Calculated properties

Formula & Space group & Functional & Ge 4s PDOS per atom integrated over occupied states & Normalized first moment of the occupied Ge 4s projected density of states about E$_{F}$ [eV] & Ge 4p PDOS per atom integrated over occupied states & Normalized first moment of the occupied Ge 4p projected density of states about E$_{F}$ [eV] \\
\hline
La$_{2}$CuGe$_{3}$ & Pmm2, #25 & r²SCAN & 1.3 & -8.99 & 2.9 & -3.02 \\